Simulation summary

An ordered monolayer of the thiol C4H10S (R-SH → RS* + ½ H2, R = butyl) on unmodified TiC (100) surface (4.29 molecules per nm², 2 per cell) was studied in r2SCAN+rVV10 on rev-vdW-DF2 geometries (remark: not checked against measurements), where its per-molecule reaction energy ΔEr (from the uncoated surface and gaseous reactant, ΔEr < 0 favorable) equals -0.94 eV and its substrate workfunction (WF) before SAM deposition equals 4.55 eV.
An O atom (bonded to 1 In, 1 Ga and 1 Zn; 3.24 Å from the defect) at interstitial H (charge -1; as H on metal; nearest metals Zn at 1.7 Å, Ga at 2.0 Å, Zn at 2.0 Å, Ga at 3.1 Å and Zn at 3.2 Å) in amorphous mixed oxide of indium, gallium and zinc in the atomic proportions 2:1:2 was studied in r²SCAN (remark: not checked against measurements; a learned potential made the glass; usually not the lowest form at this charge; without the cell's charged background, about 0.2 eV higher per unit of positive charge; with the core hole its sign may differ), where its initial-state O 1s core-level binding energy shift relative to the O average in the defect-free film equals -0.23 eV and its O 1s BE shift (initial state only, same atom, defective minus pristine) equals 0.16 eV.
the product complex of the gas-phase ligand exchange Co(acac)2 + Si2H6 → CoH(acac) + CH3C(O)CHC(CH3)OSiH2SiH3 (quartet; acac: acetylacetonate) was studied in ωB97X-D3(BJ), where its entropy difference ΔS vs. free reactants (298 K, 1 bar) equals -154.6 J/(mol K), its Hirshfeld charge of the first reactant fragment equals 0.11 e and its total spin population on the atoms of the first reactant equals 2.93.
Within RPBE, ordered Au-for-Mo substitution (1 per 16 Mo sites) in Mo in Im-3m, cubic (neutral Mo15Au cell of symmetry Pm-3m, in tension along [100], other stresses relaxed) is found to have a σ_true at 1% tensile strain of 2.66 GPa, a σ_true at 2.5% tensile strain of 6.33 GPa, a σ_true at 5% tensile strain of 11.6 GPa, a σ_true at 7.5% tensile strain of 15.8 GPa, a σ_true at 10% tensile strain of 18.2 GPa and a σ_true at 11.2% tensile strain of 18.5 GPa.
Within HSE06 on r2SCAN+rVV10 geometries, 1L-NbOI2 (NbOI2-type) (at +4% strain along the metal-oxygen chain axis with the other axis held, in a form with no polar shift, on the polar form's lattice) (remark: not checked against measurements) is found to have a total energy with respect to the polar structure of 491.58 meV per 8-atom cell.
Within HSE, an O vacancy in the near-interface region of SiO2 on strained Si0.75Ge0.25(110) (matched to Si) (2.6 Å into the amorphous SiO2 from interface 2, at a site bonded to 2 Si, Fermi level at the VBM of Si0.75Ge0.25, against O2 molecules) (remark: one site in one model; its rebonding leaves an atom further out short of a bond; not checked against measurements) is found to have an E_form(q = +2) of 6.34 eV.
Within BEEF-vdW on rev-vdW-DF2 geometries, an ordered monolayer of the carboxylic acid C8H8O2 (R-COOH → RCOO* + ½ H2, R = benzyl) on bare Ir(111) (3.93 molecules per nm², 2 per cell) (remark: not checked against measurements) is found to have a substrate workfunction (WF) before SAM deposition of 5.71 eV.
Within r2SCAN on r2SCAN+rVV10 geometries, a free-standing (100) film of 6 cation layers cut from β (C2/m) Ga2O3 (indexed on a 12.2 × 3.0 × 5.8 Å cell, 2×1 cell, bare, doped with 1 Sc for Ga per 35 Å² cell, dopants in the outermost cation layer) (remark: not checked against measurements) is found to have a solution energy (taking up bixbyite Sc2O3 and giving off β-Ga2O3) of 0.113 eV per Sc and an E_vac offset change vs. undoped film (dopant-side face − far face) of -0.31 eV.
The Fe_Si defect in zinc-blende SiGe (an ordered alloy, in its lowest form at each charge) was studied in DD-r2SCAN (remark: not checked against measurements), where its lowest principal value of the elastic dipole tensor for q = -2, EF = E_VBM (positive = expansive) equals 1.5 eV, its intermediate principal value of the elastic dipole tensor (positive = expansive) for charge state -2, Fermi level at the VBM equals 1.5 eV and its largest principal value of the elastic dipole tensor in charge state -2 with the Fermi level at the VBM (positive for lattice expansion) equals 3.3 eV.
The (O_i + Si_Y) complex in cubic Y2O3 (charge +1, C1 symmetry, local vibrational mode: the 2nd highest of 5, mainly a stretch of O-Si) was studied in HSE06 at r2SCAN's lattice (remark: its lab check passed, but had no case like this), where its harm. freq. equals 893 cm^-1.
Within rev-vdW-DF2//r2SCAN+rVV10, the etch step *TiF + HF(g) → *TiF-F + H (on 1 O) (HF splitting its H-F bond) on fluorinated rutile TiO2(110) (5.2 terminal F/nm², 5.2 bridging F/nm²) (1.15 nm² cell) (remark: not checked against measurements; sensitive to the slab's thickness; the surface is metastable, as it has a lower form) is found to have an adsorption energy before reaction (negative if bound) of -0.20 eV and a reaction energy from the separated reactants to the product of 0.73 eV.
The band of the umbrella of CH3 bonded to N (mixed with the antisymmetric deformation of CH3 bonded to N; 2 modes per cell) at the reacting site after the step SiMe3(NMe2) → SiMe3* + NMe2* on siloxane-terminated α-quartz SiO2(0001) (1.4 nm² cell) was studied in r2SCAN+rVV10 (remark: not checked against measurements; the product may have lower forms), where its out-of-plane IR intensity per cell equals 0.3 km/mol.
Within transition-state theory on r2SCAN+rVV10 with PBEsol's prefactor, a single Ta adatom at a square-microfacet (A-type) step on the Rh(111) surface (remark: this method missed its lab check on barriers; the adatom is metastable, as it's lower once it enters or rearranges the surface; the slab's magnetism may be an artefact) is found to have a k_edge per path for hopping along the step foot (T = 25 °C) of 5.7 s⁻¹, a k_edge per path for hopping along the step foot (T = 100 °C) of 1200 s⁻¹, a k_edge per path for hopping along the step foot (T = 250 °C) of 590000 s⁻¹ and a k_edge per path for hopping along the step foot (T = 400 °C) of 1.8e+07 s⁻¹.
Within r2SCAN on r2SCAN+rVV10 geometries, an isolated slab with 6 metal-atom layers built from bulk ferroelectric Pca21 HfO2 in the (001) orientation (polar axis c, with 2 HF taken up on each face per 26 Å² cell, faces named by its polarization as cut) (remark: not checked against measurements; the film left that phase as it relaxed, and what it became depends on the search; sensitive to the arrangement of H) is found to have a vacuum level difference between the polar faces (positive minus negative) of 0.00 eV.
Within r²SCAN, polar o-Hf0.5Zr0.5O2 co-doped on the cation sublattice with Sr (6.25%) and W (6.25%) (stress-free, one quasi-random Hf14Zr14Sr2W2O64 cell) is found to have a mean static relative permittivity at constant strain of 27.2, a κ along the long axis a (static, fixed strain) of 22.2, a constant-strain static dielectric constant, b-axis component of 30.2 and a static relative permittivity εr along the polar c-axis at constant strain of 29.1.
Within rev-vdW-DF2, the reaction Sc(MeCp)2* → Sc(cyclo[C(CH2)CHCHCHCH])(MeCp)* + H* on Sc/Si-terminated ScSi(010) (axes c < a < b) (remark: this method puts whole depositions too far uphill) is found to have a surface reaction energy ΔE, each adsorbate in its own cell of 0.01 eV.
Within r2SCAN+rVV10, one N2 molecule on free-standing monolayer h-BN with a divacancy (in its physisorption well) (remark: the molecule can also react with the sheet) is found to have a calculated Eg at Γ (70-atom periodic sheet) of 2.36 eV.
the cleavage of the Ge–Si bond by aqueous HF2⁻ in the Ge(OH)F2-SiH3 cluster model of SiGe (3 further explicit waters, etchant at 1 mol/L, an alternative to the lowest path found, associative path) was studied in PBE0-D3(BJ)/SMD//B3LYP-D4 (remark: this method missed its lab check; rough, as a constrained structure stands in for a saddle; ωB97M-V's barriers for Ge and SiGe are far above those from measured etch rates), where its Gibbs energy of activation at 25 °C taken as the largest increase from the reactants or any preceding minimum equals 158.0 kJ/mol.
Within r²SCAN, Mg and Ge co-doped wurtzite AlN (25% and 25% of cation sites, respectively) (stress-free, one quasi-random Al24Mg12Ge12N48 cell, uniform polarization reversal through the layered hexagonal structure) (remark: the same calculation in r2SCAN+rVV10 missed its lab check; real films switch at far lower fields) is found to have an Ec,int from the path's maximum slope, forward direction of 35.0 MV/cm and an intrinsic Ec from the steepest slope of the path (backward) of 31.8 MV/cm.
The etch step *GaCl + HCl(g) → *GaCl-Cl + H (on 1 Sb) (HCl splitting its H-Cl bond; once the site has reacted with 1 HCl) on unpassivated GaSb(110) surface (1.58 nm² cell) was studied in HSE06-D3(BJ)//r2SCAN+rVV10 (remark: not checked against measurements; a higher saddle may lie on the way; the saddle covers only a later part of the step), where its intrinsic activation barrier (referenced to the adsorbed reactants) equals 0.38 eV and its ETS (relative to separated reactants) equals -0.29 eV.
Within HSE, Ga_Al near the Al2O3/Al0.25Ga0.75N(0001) interface (1.7 Å into the amorphous Al2O3 from interface 1, the Ga face, (0001), of Al0.25Ga0.75N against Al2O3, at a site bonded to 5 O) (remark: one site in one model; a metastable level; this method missed its lab check) is found to have a thermodynamic charge transition level ε(-1/-2) referenced to the Al0.25Ga0.75N valence band maximum of 3.64 eV, a depth of the (-1/-2) level below the Al0.25Ga0.75N conduction band minimum of 0.07 eV, an Et − Ev (-1/-2), a-Al2O3 of 4.00 eV and a depth of the (-1/-2) defect level below the conduction band edge of amorphous Al2O3 of 1.43 eV.
Within HSE06 (partly with r2SCAN force constants) + T-matrix and Boltzmann transport, the Ir_C defect in 4H-SiC (4H polytype, quasi-cubic (k) C site, charge -1, Ir relaxed off the site, no free-carrier scattering, 1e20 defects/cm³) (remark: the same calculation in r2SCAN missed its lab check on dopants that give free carriers; the defect's scattering is probably a little low; from a small supercell, whose images affect the defect strongly) is found to have an average phonon-defect relaxation rate 1/τ at 2 THz, force-constant change only of 0.23 ns⁻¹, an average phonon-defect relaxation rate 1/τ at 3 THz, force-constant change only of 1.3 ns⁻¹, an average phonon-defect relaxation rate 1/τ at 4 THz, force-constant change only of 5.0 ns⁻¹, an average phonon-defect relaxation rate 1/τ at 6 THz, force-constant change only of 47 ns⁻¹, an average phonon-defect relaxation rate 1/τ at 8 THz, force-constant change only of 140 ns⁻¹ and an average phonon-defect relaxation rate 1/τ at 12 THz, force-constant change only of 100 ns⁻¹.
Within HSE06-D3//r2SCAN+rVV10, CH4 on hydroxylated α-Al2O3 (0001) with 5.1 on-top OH and 5.1 bridging OH groups per nm² (coverage 0.73 per nm², intact) (remark: not checked against measurements) is found to have an adsorption energy, negative when adsorption is favourable of -0.18 eV.
Within r2SCAN+rVV10, a surface O atom (bonded to 2 H and Zn; donating 2 H bonds to O; 0.6 Å above the adsorbate-free surface's top heavy atom) beside reacted HCOOH (split into OH (on Zn) and CHO (on O and Zn)) on hydroxyl-terminated wurtzite ZnO(0001) with bridging OH at a surface density of 5.6 nm⁻² (coverage 0.92 per nm²) (remark: the slab has an unscreened polarization field; other products may be lower) is found to have a length of the shortest oxygen–hydrogen bond of 0.98 angstrom, a longest O–H bond length of 1.01 angstrom, a bond length d(O-Zn) of 2.07 angstrom and a shortest H···O distance as hydrogen-bond donor of 1.62 angstrom.
An In atom (bonded to 5 O; to 6 O without the defect; 2.55 Å from the defect) at an O vacancy (charge +2; the missing O was bonded to 2 In and 2 Zn; nearest metals Zn at 2.2 Å, In at 2.5 Å, In at 2.6 Å, Zn at 2.7 Å and Zn at 3.1 Å) in amorphous indium-zinc oxide (1:2 In:Zn) was studied in LAK on r2SCAN geometries (remark: such values missed their lab check, which had only other elements; a learned potential made the glass), where its indium-115 quadrupolar coupling C_Q equals -251 MHz.
the protolytic elimination of HF from WO(CH3O)F3 + CH3OH to form WO(CH3O)2F2 in the gas phase was studied in ωB97X-D3(BJ), where its W-O distance (new bond, first product) equals 1.86 angstrom, its MBO of the newly formed W–O bond in product 1 equals 1.12, its q_W (Hirshfeld, product 1) equals 0.92 e, its length of the newly formed H–F bond in the second product equals 0.93 angstrom and its H–F Mayer bond order in the second product (new bond) equals 0.97.
Within RPBE, the I_i defect in Ni in Fm-3m, cubic (ferromagnetic, another low site, I takes a site of Ni and pushes that atom out, I next to 13 Ni, host Ni displaced off the lattice sites, 0.00 Å from the nearest ideal Ni site) is found to have a minimum I-Ni distance of 2.59 angstrom.
polar orthorhombic (Pca21) HfO2 with C on 1.56% of the anion sites and compensating vacancies on 1.56% of the O sites (stress-free, Hf32CO62 cell) was studied in LDA, where its mean static relative permittivity at constant strain equals 22.5, its κ along the long axis a (static, fixed strain) equals 19.1, its constant-strain static dielectric constant, b-axis component equals 25.0 and its static relative permittivity εr along the polar c-axis at constant strain equals 23.5.
gaseous WF2Cl2 (name: dichlorodifluorotungsten) was studied in G0W0@ωB97X-D3(BJ)//ωB97X-D3(BJ) (remark: not checked against measurements), where its binding energy of occupied level 13 counted down from the HOMO, degenerate levels counted once equals 17.0 eV, its binding energy of occupied level 14 counted down from the HOMO, degenerate levels counted once equals 25.2 eV and its binding energy of occupied level 15 counted down from the HOMO, degenerate levels counted once equals 36.7 eV.
Within harmonic transition-state theory on RPBE//rev-vdW-DF2, N loss from adsorbed HCN to give CH* and N* on Al/Co-terminated CoAl(110) with 14.3 atoms/nm² of predeposited Al (0.91 nm² cell) is found to have a log10 of the rate constant of the forward reaction in s⁻¹ at 200 °C of 3.6, a log10 of the rate constant of the forward reaction in s⁻¹ at 300 °C of 5.3, a log10 of the rate constant of the forward reaction in s⁻¹ at 400 °C of 6.5 and a log10 of the reactive sticking probability at 300 °C of -3.6.
The band of the scissor of NH2 bonded to Hf and Si (3 modes per cell) at the reacting site after the step N-H* + HfCl4 → N-HfCl3* + HCl on β-Si3N4(0001) with 6.0 NH2/nm² and 6.0 NH/nm² (1.5 nm² cell) was studied in GGA-PBEsol (remark: such values missed their lab check in r2SCAN+rVV10; the product may have lower forms), where its harmonic vibrational frequency (intensity-weighted average) equals 1490 cm^-1.
Within r²SCAN, an O atom (bonded to 3 Ga and 1 Zn; 2.76 Å from the defect) at an O vacancy holding one H (charge +1; as H on metal; the missing O was bonded to 2 Ga and 2 Zn; nearest metals Ga at 1.7 Å, Ga at 2.2 Å, Zn at 2.5 Å, Zn at 2.5 Å and Zn at 2.9 Å) in amorphous gallium-zinc oxide (2:1 Ga:Zn) (remark: such values missed their lab check; a learned potential made the glass) is found to have a NQCC C_Q for ¹⁷O of -2.82 MHz and a quadrupolar asymmetry parameter ηQ of 0.44.